Within r²SCAN, tetragonal BaTiO3 (P4mm) is found to have a magnetic moment per atom of 0.00 μB per atom. LiSc4Zn3 (#139) was studied in r²SCAN, where its magnetic moment per atom equals 0.00 μB per atom. Within r²SCAN, Rb3MnCr4Sb2O14 (#2) is found to have a magnetic moment per atom of 0.00 μB per atom. Lu3Cu5In2O10 (#12) was studied in r²SCAN, where its magnetic moment per atom equals 0.00 μB per atom. Within r²SCAN, Mg2HfTi2CN4 (#12) is found to have a magnetic moment per atom of 0.00 μB per atom. Within r²SCAN, SnSeS (#156) is found to have a magnetic moment per atom of 0.00 μB per atom. Within r2SCAN+U+rVV10, CuMg(OH)4 (#2) is found to have a magnetic moment per atom of 0.00 μB per atom. CsLiWO4 (Cc) was studied in r²SCAN, where its magnetic moment per atom equals 0.00 μB per atom.